[PBE0-D3(BJ)] gas-phase reaction WCl6 → WCl5 + Cl (remark: spin-orbit coupling is treated only roughly): reaction enthalpy at 298 K = 213.5 kJ/mol, reaction entropy at 298 K and 1 bar = 158 J/(mol K)
[ωB97M-V//PBE0-D3(BJ) in PySCF] gas-phase reaction AlH(CH3)Cl → Al(CH3) + HCl (remark: this method missed its lab check): reaction enthalpy at 298 K = 268.6 kJ/mol
[CCSD(T)//ωB97X-D3(BJ)] gas-phase reaction Si(CH3)3(OCH3) + SiH(OSiH3)3 → SiH(CH3)3 + Si(OCH3)(OSiH3)3, second reactant: a molecular model of a hydride; surface modeled: silica (remark: not checked against measurements): reaction enthalpy at 298 K = -15.9 kJ/mol
[ωB97M(2)//PBE0-D3(BJ)] gas-phase reaction CoCl2(tmeda) + NH3 → CoCl(NH2)(tmeda) + HCl, tmeda: tetramethylethylenediamine (remark: not checked against measurements): reaction enthalpy at 298 K = 132.4 kJ/mol
[PBE0-D3(BJ)] the gas-phase reaction cyclo[C(CH(CH3)2)CH2CH2C(CH3)CHCH] → cyclo[C(CH(CH3)2)CHCH2C(CH3)CHCH] + H (remark: not checked against measurements): reaction enthalpy at 298 K = 297.3 kJ/mol, reaction entropy at 298 K and 1 bar = 117 J/(mol K)
[ωB97M-V//ωB97X-D3(BJ)] gas-phase ligand exchange Al(CH3CH(CH3)O)(CH3)2 + SiH3N(CH3)2 → Al(N(CH3)2)(CH3)2 + SiH3OCH(CH3)2 (remark: not checked against measurements): reaction enthalpy at 298 K = 6.0 kJ/mol, Gibbs energy of reaction at 100 °C and 1 bar = 11.7 kJ/mol, Gibbs energy of reaction at 200 °C and 1 bar = 12.9 kJ/mol, Gibbs energy of reaction at 300 °C and 1 bar = 14.1 kJ/mol, Gibbs energy of reaction at 400 °C and 1 bar = 15.2 kJ/mol
[PBE0-D3(BJ)] gas-phase reaction SnH3(NEt2) → SnH3(NHEt) + C2H4 (remark: not checked against measurements): reaction enthalpy at 298 K = 87.3 kJ/mol, reaction entropy at 298 K and 1 bar = 167 J/(mol K)
[PBE0-D3(BJ)] gas-phase reaction Al(iBu)3 + H2O → Al(iBu)2(OH) + isobutane (remark: not checked against measurements): reaction enthalpy at 298 K = -138.0 kJ/mol, reaction entropy at 298 K and 1 bar = 30 J/(mol K)
[PW6B95-D3(BJ)//ωB97X-D3(BJ)] gas-phase protolysis Rh(CH2CHCHCH2)Cp + HCOOH → Rh(CH2CHCHCH2)(HCOO) + CpH (remark: the same calculation in ωB97M-V missed its lab check on transition metals' reaction enthalpies): reaction enthalpy at 298 K = 101.7 kJ/mol
[ωB97M-V//ωB97X-D3(BJ)] the gas-phase protolysis SiF4 + CH3OH → SiF3OCH3 + HF: reaction enthalpy at 298 K = 25.6 kJ/mol, Gibbs energy of reaction at 100 °C and 1 bar = 25.1 kJ/mol, Gibbs energy of reaction at 200 °C and 1 bar = 25.4 kJ/mol, Gibbs energy of reaction at 300 °C and 1 bar = 25.6 kJ/mol, Gibbs energy of reaction at 400 °C and 1 bar = 25.8 kJ/mol
[PW6B95-D3(BJ)//ωB97X-D3(BJ)] the gas-phase oxidative addition Ir(acac)(CO)2 + NH3 → IrH(acac)(NH2)(CO)2, acac: acetylacetonate (remark: the same calculation in ωB97M-V missed its lab check on transition metals' reaction enthalpies; the path may end in a higher isomer of the product): reaction enthalpy at 298 K = 104.2 kJ/mol
[ωB97M-V//ωB97X-D3(BJ)] gas-phase insertion Pt(MeCp)(CH3)3 + SiH2 → Pt(SiH2CH3)(MeCp)(CH3)2 (remark: this method missed its lab check on transition metals' reaction enthalpies): reaction enthalpy at 298 K = -347.2 kJ/mol, Gibbs energy of reaction at 100 °C and 1 bar = -281.9 kJ/mol, Gibbs energy of reaction at 200 °C and 1 bar = -264.8 kJ/mol, Gibbs energy of reaction at 300 °C and 1 bar = -247.9 kJ/mol, Gibbs energy of reaction at 400 °C and 1 bar = -231.2 kJ/mol
[CCSD(T)//ωB97X-D3(BJ)] the gas-phase abstraction ScCl3 + CH3 → ScCl2 + CH3Cl (remark: the same calculation in ωB97M-V missed its lab check on transition metals' reaction enthalpies): reaction enthalpy at 298 K = 170.2 kJ/mol
[optB88-vdW//PBE0-D3(BJ)] gas-phase reaction Al(iPr-amd)Cl2 → Al(CH3CH(CH3)NC(CH3)NCHCH3)Cl2 + CH3, iPr-amd: N,N'-diisopropylacetamidinate (remark: not checked against measurements): reaction enthalpy at 298 K = 299.9 kJ/mol
[PBE0-D3(BJ)//ωB97X-D3(BJ)] the gas-phase abstraction MoCl5 + SiCl3 → MoCl4 + SiCl4 (remark: the same calculation in ωB97M-V missed its lab check on transition metals' reaction enthalpies): reaction enthalpy at 298 K = -267.4 kJ/mol
[r2SCAN-D4//PBE0-D3(BJ)] gas-phase reaction Ru(EtCp)(dmpd) + H2O → Ru(dmpd)(OH) + EtCpH, dmpd: 2,4-dimethylpentadienyl (remark: not checked against measurements): reaction enthalpy at 298 K = 200.4 kJ/mol
[r2SCAN-D4//ωB97X-D3(BJ)] metathesis reaction WF6 + AlH(CH3)2 → WHF5 + Al(CH3)2F in the gas phase (remark: not checked against measurements): reaction enthalpy at 298 K = -12.4 kJ/mol
[r2SCAN-D4//ωB97X-D3(BJ)] ZrCl3 + SiH3Cl abstraction channel of the gas-phase ZrCl4 + SiH3 reaction (remark: the same calculation in ωB97M-V missed its lab check on transition metals' reaction enthalpies): reaction enthalpy at 298 K = 38.1 kJ/mol
[ωB97M-V//ωB97X-D3(BJ)] gas-phase addition reaction of WOF4 with SiH2Cl2 giving W(SiH2ClO)ClF4 (remark: not checked against measurements): reaction enthalpy at 298 K = -28.8 kJ/mol, Gibbs energy of reaction at 100 °C and 1 bar = 29.7 kJ/mol, Gibbs energy of reaction at 200 °C and 1 bar = 46.4 kJ/mol, Gibbs energy of reaction at 300 °C and 1 bar = 63.0 kJ/mol, Gibbs energy of reaction at 400 °C and 1 bar = 79.6 kJ/mol
[ωB97M(2)//PBE0-D3(BJ)] gas-phase reaction Al(CH3CH(CH2)CH3)2Cp → Al(CH3CH(CH2)CH3)Cp + CH3CH(CH2)CH3 (remark: not checked against measurements): reaction enthalpy at 298 K = 314.6 kJ/mol
[RPBE//PBE0-D3(BJ)] gas-phase reaction CH3C(NH)NH2 → NH2CNH + CH3 (remark: not checked against measurements): reaction enthalpy at 298 K = 330.4 kJ/mol
[r2SCAN-D4//PBE0-D3(BJ)] gas-phase reaction Nb(CH3)3Cl2 → Nb(CH3)3Cl + Cl (remark: not checked against measurements): reaction enthalpy at 298 K = 388.3 kJ/mol
[PBE0-D3(BJ)] the gas-phase reaction InH2(SMe) → InH + MeSH (remark: not checked against measurements): reaction enthalpy at 298 K = 92.9 kJ/mol, reaction entropy at 298 K and 1 bar = 128 J/(mol K)
[r2SCAN+rVV10//PBE0-D3(BJ)] gas-phase reaction cyclo[C(CH2CH3)(SiI3)CHCHCHCH] → cyclo[CHCHCHCHCI(CH2CH3)] + SiI2 (remark: not checked against measurements): reaction enthalpy at 298 K = 278.8 kJ/mol